Compound, Symmetry, Case, Functional, Remark, Result
monoclinic SrCa5Te6, C2/m, "substitutional I on the Te site (site 1 of 2), substitution level 1/18", HSE06, doubtful, ΔE_sub 1.22 eV
orthorhombic Ta5Ru6Pt, Immm, -, PBEsol+DMFT, -, largest screened d-shell local moment in the paramagnetic phase 0.082 Bohr magnetons; largest instantaneous d-shell moment m_inst 1.502 Bohr magnetons; mass enhancement factor 1.074
matlockite-type BaFBr, P4/nmm, "Se substituting for Br, 1 in 8", PBEsol, -, total spin moment m_s of the cell 1 Bohr magnetons; largest local spin magnetic moment μ_spin 0.682 Bohr magnetons
rhombohedral InSnTe, R-3m, "2D sheet, 1L", HSEsol, -, calculated bandgap energy 0.78 eV
monoclinic RbInP, C2/m, -, HSE06, -, average volume per atom 29.2 Å3/atom
Mg2Y4MnCrB2, I4/mmm, -, LDA, doubtful: it includes the strain energy of another functional's geometry, formation enthalpy 0.12 eV per atom
full-Heusler Co2FeAl, -, "substitutional Sn on the Al site, substitution level 1/8", r2SCAN+rVV10, -, ΔE_sub 1.31 eV
KGdS2, R-3m, "(11-20) surface, 8.1 Å film", PBEsol, -, surface formation energy 0.71 J/m^2
D011 nickel trialuminide, -, "substitutional Fe on the Al site (3-fold site), Fe doping level: 8.33%", r2SCAN, -, density of states within about 0.4 eV of the Fermi energy 0.243 states/eV per atom
orthorhombic Sr2PdCuAs4, Amm2, -, r2SCAN, -, average volume per atom 21.6 Å3/atom
rhombohedral V7Al, R-3m, "substitutional Si on the Al site, substitution level 1/4", HSE06, doubtful: it includes the strain energy of another functional's geometry, ΔE_sub -0.97 eV
La2Ag3GaAl4, P-4m2, "neutral Al vacancy (site 3 of 3), 30-atom cell", PBEsol, -, density of states within about 0.4 eV of the Fermi energy 0.568 states/eV per atom
RhSbS3, -, "substitutional Sn on the Rh site in a sheet, substitution level 1/8", r2SCAN+rVV10, "doubtful: a missing or small moment may come from starting with too little spin, or none", calculated largest eigenvalue gap in the neighborhood of the Fermi level 0.284 eV; calculated HOMO-LUMO gap 0.000 eV
trigonal TaWN2, P3m1, "substitutional Se on the N site (next to 4 W), Se doping level: 25%", HISS, -, density of states within about 0.4 eV of the Fermi energy 0.272 states/eV per atom
trigonal trisodium bismuthide (Na3Bi), P-3c1, "(10-11) slab, 10.3 Å thin film", PET-OMat-S (machine-learned potential), -, surface formation energy 0.36 J/m^2
BaAuGe2, Cmcm, -, PBEsol, -, formation enthalpy -0.58 eV per atom